Relaxed structures from a DFT study of Fe on Al's site at the As core of the 90° Shockley partial in AlAs (F-43m)

They can include metastable forms and reference structures, such as a clean host or a free molecule. Learned potentials proposed many of the starting structures, and made any amorphous part.

The defect in the dipole's cell (Al287As288Fe, charge -1, net moment 4 μB), relaxed in r2SCAN:
576
Lattice="19.6482 -19.728 0.0167 22.0094 19.728 -0.0284 0 0 16.0645" pbc="T T T"
As 20.428 -16.856 0.014
Al 22.726 -16.027 0.015
As 15.677 -13.563 0.015
As 22.63 -13.564 0.008
Al 18.002 -12.739 0.014
As 10.988 -10.257 0.02
As 17.977 -10.272 0.008
Al 20.3 -9.453 0.006
As 20.341 -6.989 0.006
As 27.226 -7.007 0
Al 22.66 -6.162 0.002
Al 29.535 -6.222 0.021
Al 8.611 -6.122 0.018
As 29.597 -3.76 0.013
As 36.267 -3.784 0.006
As 8.518 -3.666 0.019
As 22.795 -3.698 -0.002
Al 3.813 -2.863 0.011
Al 18.214 -2.869 0
Al 1.096 0.414 0.018
Al 7.93 0.403 0.039
As 35.467 2.83 0.01
As 21.199 2.875 -0.006
Al 23.529 3.713 -0.008
Al 37.791 3.696 -0.004
Al 16.689 3.757 -0.002
As 30.654 6.118 0.035
As 16.755 6.199 0.006
As 23.639 6.171 -0.002
Al 19.051 7.004 0
Al 25.969 6.988 0.004
Al 32.99 6.982 0.002
As 12.155 9.421 -0.012
As 19.067 9.454 0.006
As 26.002 9.452 0.001
Al 14.457 10.22 0.027
Al 21.368 10.282 -0.004
Al 28.33 10.28 0.012
As 21.324 12.739 -0.008
As 28.3 12.746 -0.004
Al 16.716 13.498 0.003
Al 23.63 13.568 -0.011
As 23.513 16.026 -0.022
Al 18.876 16.835 -0.016
As 3.436 -0.417 0.072
Al 30.644 3.632 0.098
As 14.429 12.665 0.072
Al 31.909 -3.013 0.218
Al 13.978 0.615 0.251
As 32.458 -0.628 0.696
Al 11.653 0.605 1.36
As 34.74 -0.553 1.815
As 12.26 -3.574 1.859
As 28.847 -0.474 1.945
Al 24.38 0.427 1.934
As 10.97 2.932 1.921
As 16.965 -16.855 2.026
Al 19.274 -16.025 2.023
As 19.17 -13.563 2.018
As 26.065 -13.527 1.991
Al 14.476 -12.76 2.024
Al 21.48 -12.742 2.015
As 14.477 -10.275 2.014
As 21.45 -10.28 2.011
As 28.338 -10.278 1.996
Al 23.757 -9.452 2.011
Al 30.653 -9.523 2.009
Al 9.83 -9.395 2.035
Al 16.813 -9.448 2.018
As 30.646 -7.089 2.013
As 16.858 -6.977 2.021
As 23.789 -6.993 2.008
As 9.842 -6.902 2.023
Al 19.196 -6.16 2.015
Al 26.099 -6.187 2.005
Al 12.194 -6.058 1.953
As 5.031 -3.67 2.028
As 19.334 -3.697 2.018
As 26.197 -3.724 1.999
Al 35.148 -2.977 2.027
Al 21.674 -2.86 2.003
Al 28.505 -2.932 2.013
Al 14.704 -2.815 1.986
As 22.028 -0.41 1.986
Al 17.549 0.409 2.031
Al 39.301 0.41 2.006
As 4.225 2.869 2.001
As 17.77 2.87 2.006
As 24.699 2.877 1.99
Al 34.212 3.598 2.034
Al 20.072 3.705 2.007
Al 27.068 3.679 2.001
Al 6.487 3.753 1.964
Al 13.235 3.794 1.97
As 27.145 6.15 2.008
As 34.144 6.099 1.996
As 13.296 6.23 2.004
As 20.18 6.164 2.008
Al 8.714 7.009 1.957
Al 15.604 6.988 2.014
Al 22.489 6.999 2.007
Al 29.493 6.961 2.05
As 15.612 9.431 2.031
As 29.517 9.449 2.021
As 22.523 9.461 2.007
Al 17.907 10.257 2.015
Al 24.84 10.29 2.008
As 17.865 12.708 2.017
As 24.811 12.754 2.001
Al 20.156 13.547 2
Al 27.132 13.595 2.005
As 20.039 15.998 1.986
Al 22.321 16.849 1.985
As 21.986 19.302 1.985
Al 32.937 -6.293 2.121
Al 7.357 -2.79 2.061
As 15.274 -0.421 2.063
Al 4.641 0.422 2.056
As 31.772 2.78 2.145
As 7.023 -0.342 2.179
As 32.898 -3.86 2.252
Al 31.098 0.398 2.44
As 11.797 -0.387 3.676
Fe 35.756 0.425 3.845
Al 11.202 -2.758 3.929
As 38.111 -0.448 3.947
Al 27.709 0.415 3.899
Al 9.865 3.783 3.95
As 20.438 -16.856 4.026
Al 22.737 -16.028 4.029
As 15.677 -13.568 4.024
As 22.628 -13.57 4.022
Al 18 -12.743 4.023
Al 24.926 -12.745 4.015
As 10.991 -10.269 4.035
As 17.98 -10.278 4.021
As 24.885 -10.292 4.015
Al 20.302 -9.457 4.019
Al 27.188 -9.496 4.007
Al 13.318 -9.399 4.015
As 27.187 -7.056 4.013
As 20.345 -6.995 4.017
As 13.339 -6.908 3.994
Al 29.503 -6.337 4.02
Al 22.66 -6.163 4.014
Al 15.699 -6.121 4.027
Al 8.685 -6.004 4.035
As 29.498 -3.918 4.003
As 36.286 -3.76 4.046
As 15.805 -3.654 4.036
As 22.79 -3.703 4.01
As 8.715 -3.488 4.04
Al 3.791 -2.873 4.026
Al 18.188 -2.852 4.022
Al 25.108 -2.879 4.004
As 3.442 -0.422 4.019
As 25.405 -0.423 3.977
Al 1.117 0.415 4.002
Al 14.093 0.392 4.038
Al 20.923 0.422 4.025
As 28.218 2.84 4.031
As 14.326 2.864 3.964
As 21.213 2.875 4.011
As 35.426 2.855 4.008
As 7.564 3.013 3.998
Al 16.623 3.687 4.005
Al 23.542 3.71 4.002
Al 37.753 3.686 3.99
As 16.723 6.146 4.019
As 9.858 6.229 3.959
As 23.652 6.174 4.01
Al 12.155 7.015 4.007
Al 19.025 6.973 4.015
Al 25.982 7.001 4.012
Al 32.995 6.966 4.018
As 19.054 9.429 4.017
As 12.15 9.452 4.016
As 26.025 9.474 4.012
Al 14.464 10.212 4.045
Al 21.355 10.269 4.015
Al 28.356 10.322 4.021
As 21.315 12.727 4.01
As 28.362 12.809 4.008
Al 16.72 13.519 4.03
Al 23.619 13.559 4.007
As 23.497 16.015 3.996
Al 18.895 16.86 3.99
As 18.582 -0.41 4.079
Al 30.636 3.616 4.146
As 30.653 6.105 4.079
As 14.449 12.646 4.086
Al 31.714 -3.041 4.255
Al 8.046 0.612 4.272
As 31.211 -0.62 4.783
Al 10.367 0.603 5.382
As 28.898 -0.617 5.773
As 34.85 -0.469 5.905
Al 39.299 0.402 5.923
As 10.98 2.936 5.936
As 16.949 -16.862 6.02
Al 19.264 -16.033 6.031
As 19.163 -13.569 6.033
As 26.062 -13.526 6.037
Al 14.511 -12.722 6.029
Al 21.475 -12.749 6.031
As 21.443 -10.287 6.029
As 28.339 -10.278 6.017
As 14.492 -10.249 6.02
Al 23.75 -9.46 6.021
Al 30.648 -9.504 6.042
Al 9.831 -9.398 6.042
Al 16.826 -9.44 6.027
As 30.643 -7.066 6.05
As 16.87 -6.977 6.021
As 23.776 -7.005 6.024
As 9.842 -6.906 6.04
Al 19.205 -6.161 6.024
Al 26.087 -6.214 6.023
Al 12.191 -6.058 6.023
As 26.165 -3.761 6.02
As 5.008 -3.701 6.026
As 19.342 -3.702 6.02
As 12.25 -3.571 6.023
Al 28.476 -3.035 6
Al 21.68 -2.866 6.02
Al 35.129 -2.915 6.038
Al 7.321 -2.807 6.031
As 22.041 -0.418 6.026
Al 24.358 0.439 6.002
As 4.215 2.874 6.026
As 17.747 2.865 6.019
As 24.683 2.888 6.018
Al 13.267 3.725 5.981
Al 20.062 3.694 6.014
Al 27.038 3.704 6.015
Al 34.284 3.706 6.027
Al 6.487 3.752 6.031
As 13.291 6.178 6.001
As 20.174 6.157 6.021
As 27.136 6.169 6.027
As 34.192 6.174 6.031
Al 8.715 7.004 5.979
Al 15.593 6.972 6.028
Al 22.486 6.989 6.017
As 15.609 9.418 6.05
As 22.519 9.45 6.02
As 29.513 9.464 6.035
Al 17.907 10.242 6.026
Al 24.837 10.277 6.019
As 17.874 12.691 6.025
As 24.801 12.738 6.013
Al 20.159 13.551 6.019
Al 27.12 13.572 6.011
As 20.042 16.006 6.004
Al 22.326 16.856 6.004
As 22.013 19.313 5.986
Al 32.945 -6.294 6.105
Al 14.665 -2.793 6.063
As 6.749 -0.409 6.104
Al 4.474 0.412 6.065
Al 17.38 0.418 6.072
Al 29.481 6.983 6.061
As 32.915 -3.857 6.187
As 14.995 -0.347 6.185
As 31.953 2.825 6.169
Al 32.645 0.442 6.467
As 10.222 -0.404 7.682
Al 10.838 -2.783 7.937
As 25.564 -0.418 7.949
Al 27.951 0.419 7.904
Al 35.955 0.383 7.877
As 20.429 -16.855 8.042
Al 22.728 -16.026 8.046
As 15.677 -13.562 8.041
As 22.631 -13.563 8.04
Al 18.003 -12.738 8.042
Al 24.92 -12.703 8.031
As 17.978 -10.272 8.04
As 24.897 -10.252 8.032
Al 20.301 -9.452 8.037
Al 27.209 -9.458 8.024
Al 13.326 -9.425 8.033
As 13.368 -6.951 8.009
As 20.342 -6.988 8.037
As 27.231 -7.002 8.032
Al 22.661 -6.161 8.033
Al 15.719 -6.147 8.032
As 36.276 -3.798 8.024
As 15.853 -3.69 8.028
As 22.796 -3.697 8.03
As 29.61 -3.749 8.046
Al 3.814 -2.863 8.046
Al 18.213 -2.869 8.032
Al 25.12 -2.864 8.02
As 18.585 -0.426 8.026
As 38.269 -0.434 7.98
Al 20.903 0.424 8.013
As 35.468 2.829 8.033
As 7.628 2.878 8.012
As 21.199 2.876 8.026
As 28.248 2.861 8.001
As 14.405 3.014 8.015
Al 23.528 3.714 8.024
Al 37.794 3.698 8.012
Al 9.883 3.765 7.951
Al 16.689 3.757 8.03
As 9.854 6.209 7.982
As 16.755 6.199 8.038
As 23.638 6.172 8.031
Al 12.16 6.981 8.01
Al 19.051 7.004 8.032
Al 25.969 6.989 8.036
Al 32.99 6.98 8.037
As 12.155 9.42 8.02
As 19.067 9.455 8.037
As 26.002 9.453 8.033
Al 21.368 10.282 8.03
Al 28.329 10.28 8.044
As 21.325 12.739 8.028
As 28.3 12.746 8.028
Al 16.721 13.487 8.029
Al 23.631 13.567 8.023
As 23.514 16.025 8.013
Al 18.882 16.831 8.01
As 10.989 -10.258 8.057
Al 29.542 -6.216 8.051
Al 8.611 -6.122 8.05
As 8.518 -3.666 8.051
As 3.441 -0.417 8.109
Al 1.103 0.415 8.051
Al 7.93 0.403 8.071
Al 30.647 3.629 8.12
As 30.654 6.116 8.069
Al 14.457 10.218 8.058
As 14.431 12.662 8.102
Al 31.93 -3.016 8.252
Al 13.978 0.615 8.283
As 32.484 -0.609 8.767
Al 11.652 0.605 9.392
As 34.779 -0.615 9.79
As 12.26 -3.574 9.892
As 16.973 -16.845 10.047
As 19.172 -13.559 10.049
As 26.064 -13.527 10.023
Al 21.483 -12.739 10.046
As 14.476 -10.279 10.046
As 21.451 -10.278 10.043
As 28.337 -10.279 10.028
Al 23.758 -9.451 10.043
Al 30.653 -9.526 10.04
Al 16.813 -9.449 10.049
As 30.644 -7.092 10.045
As 23.79 -6.992 10.04
Al 19.195 -6.161 10.046
Al 26.1 -6.186 10.037
Al 12.194 -6.058 9.986
As 19.333 -3.697 10.05
As 26.199 -3.723 10.03
Al 35.153 -3.046 10.05
Al 21.673 -2.86 10.034
Al 28.507 -2.933 10.043
Al 14.704 -2.815 10.018
As 28.85 -0.473 9.967
As 22.027 -0.41 10.017
Al 24.379 0.427 9.963
Al 39.316 0.428 10.004
As 4.225 2.869 10.033
As 10.97 2.932 9.953
As 17.77 2.87 10.039
As 24.699 2.877 10.022
Al 34.204 3.584 10.044
Al 20.072 3.706 10.039
Al 27.067 3.68 10.031
Al 6.488 3.753 9.996
Al 13.235 3.794 10.002
As 34.148 6.085 10.035
As 13.296 6.23 10.036
As 20.179 6.165 10.041
As 27.144 6.15 10.04
Al 8.713 7.008 9.989
Al 15.604 6.987 10.046
Al 22.489 6.999 10.04
As 22.523 9.46 10.041
Al 17.908 10.254 10.048
Al 24.84 10.29 10.04
As 17.867 12.706 10.049
As 24.811 12.754 10.035
Al 20.156 13.549 10.036
Al 27.132 13.595 10.038
As 20.036 16.006 10.023
Al 22.322 16.849 10.019
As 21.989 19.303 10.022
Al 19.286 -16.019 10.051
Al 14.479 -12.764 10.051
Al 9.829 -9.394 10.068
As 16.857 -6.978 10.053
As 9.842 -6.902 10.057
As 5.032 -3.67 10.062
Al 7.357 -2.79 10.093
As 15.274 -0.421 10.096
Al 4.644 0.423 10.091
Al 17.548 0.409 10.064
Al 29.491 6.962 10.079
As 15.613 9.43 10.062
As 29.517 9.45 10.053
Al 32.936 -6.309 10.151
As 7.025 -0.342 10.213
As 31.767 2.783 10.181
As 32.893 -3.874 10.29
Al 31.086 0.408 10.495
As 11.797 -0.387 11.709
Al 27.709 0.414 11.927
Al 35.732 0.414 11.926
Al 24.926 -12.745 12.047
As 24.884 -10.292 12.048
Al 27.188 -9.497 12.04
Al 13.318 -9.401 12.047
As 27.186 -7.057 12.045
As 20.344 -6.995 12.049
As 13.339 -6.91 12.026
Al 22.66 -6.164 12.046
As 29.493 -3.921 12.036
As 22.789 -3.704 12.04
Al 25.107 -2.879 12.034
Al 11.203 -2.758 11.961
As 25.405 -0.423 12.006
As 38.114 -0.423 11.958
Al 1.118 0.42 12.037
As 14.326 2.864 11.996
As 21.213 2.875 12.043
As 35.449 2.86 12.039
As 7.564 3.013 12.03
Al 16.623 3.687 12.038
Al 23.542 3.709 12.034
Al 37.793 3.696 12.022
Al 9.865 3.782 11.982
As 9.858 6.228 11.991
As 23.652 6.173 12.042
Al 12.155 7.014 12.039
Al 19.025 6.973 12.048
Al 25.982 7.001 12.045
As 12.15 9.45 12.048
As 26.025 9.473 12.044
Al 21.355 10.269 12.048
As 21.314 12.729 12.044
As 28.362 12.809 12.041
Al 23.62 13.559 12.04
As 23.497 16.016 12.029
Al 18.877 16.851 12.022
As 20.44 -16.853 12.059
Al 22.741 -16.027 12.061
As 15.676 -13.567 12.056
As 22.628 -13.569 12.055
Al 18.003 -12.743 12.056
As 10.992 -10.272 12.067
As 17.979 -10.279 12.053
Al 20.301 -9.458 12.051
Al 29.502 -6.341 12.053
Al 15.699 -6.123 12.059
Al 8.685 -6.003 12.067
As 36.279 -3.772 12.086
As 15.805 -3.655 12.068
As 8.715 -3.487 12.072
Al 3.791 -2.872 12.06
Al 18.188 -2.852 12.055
As 3.441 -0.421 12.053
As 18.582 -0.41 12.111
Al 14.093 0.392 12.07
Al 20.924 0.421 12.057
As 28.217 2.839 12.062
As 16.723 6.146 12.052
As 30.649 6.111 12.111
Al 32.994 6.962 12.05
As 19.053 9.43 12.052
Al 14.464 10.207 12.078
Al 28.356 10.322 12.053
As 14.448 12.641 12.12
Al 16.721 13.501 12.066
Al 30.629 3.627 12.179
Al 31.707 -3.046 12.291
Al 8.047 0.613 12.305
As 31.189 -0.626 12.813
Al 10.368 0.603 13.415
As 28.881 -0.622 13.807
As 28.338 -10.279 14.049
Al 28.468 -3.043 14.034
As 34.803 -0.476 13.964
Al 24.36 0.438 14.034
Al 39.287 0.416 13.986
As 10.98 2.937 13.969
As 24.683 2.887 14.05
Al 13.268 3.726 14.013
Al 20.062 3.694 14.047
Al 27.037 3.703 14.049
As 13.291 6.178 14.033
Al 8.715 7.003 14.012
Al 22.487 6.988 14.049
As 24.802 12.738 14.045
Al 20.156 13.555 14.05
Al 27.121 13.572 14.043
As 20.034 16.017 14.035
Al 22.323 16.857 14.035
As 21.998 19.315 14.012
As 16.954 -16.854 14.062
Al 19.273 -16.03 14.066
As 19.162 -13.568 14.067
As 26.062 -13.526 14.07
Al 14.513 -12.726 14.067
Al 21.476 -12.748 14.064
As 14.492 -10.253 14.052
As 21.442 -10.287 14.062
Al 23.749 -9.462 14.054
Al 30.648 -9.505 14.074
Al 9.83 -9.397 14.073
Al 16.826 -9.441 14.06
As 30.64 -7.068 14.083
As 16.87 -6.978 14.054
As 23.774 -7.006 14.056
As 9.842 -6.905 14.071
Al 32.943 -6.298 14.139
Al 19.204 -6.161 14.057
Al 26.084 -6.217 14.055
Al 12.191 -6.059 14.055
As 26.157 -3.764 14.051
As 5.009 -3.701 14.058
As 19.342 -3.703 14.052
As 12.251 -3.571 14.055
Al 21.68 -2.866 14.052
Al 35.122 -2.937 14.077
Al 7.321 -2.806 14.063
Al 14.665 -2.793 14.095
As 6.75 -0.408 14.136
As 22.042 -0.419 14.058
Al 4.475 0.413 14.098
Al 17.381 0.418 14.104
As 4.215 2.875 14.06
As 17.747 2.865 14.051
Al 34.278 3.694 14.087
Al 6.487 3.752 14.064
As 20.174 6.156 14.054
As 27.135 6.168 14.059
As 34.195 6.163 14.057
Al 15.594 6.972 14.062
Al 29.479 6.985 14.096
As 15.609 9.418 14.084
As 22.52 9.449 14.052
As 29.512 9.465 14.067
Al 17.907 10.242 14.061
Al 24.837 10.277 14.052
As 17.873 12.693 14.065
As 32.905 -3.862 14.223
As 14.995 -0.347 14.218
As 31.942 2.833 14.198
Al 32.579 0.444 14.512
As 10.222 -0.404 15.714
Al 27.95 0.416 15.946
As 13.369 -6.951 16.041
Al 10.838 -2.783 15.969
As 25.563 -0.419 15.983
As 38.249 -0.432 16.024
Al 20.904 0.423 16.045
Al 35.927 0.377 15.964
As 7.628 2.878 16.044
As 28.247 2.859 16.034
As 14.405 3.014 16.048
Al 9.883 3.765 15.984
As 9.854 6.209 16.015
Al 12.161 6.982 16.043
Al 24.919 -12.705 16.064
As 24.895 -10.255 16.064
Al 27.206 -9.461 16.057
Al 13.326 -9.425 16.065
Al 15.719 -6.147 16.064
As 15.854 -3.69 16.06
Al 25.118 -2.866 16.054
As 18.586 -0.427 16.058
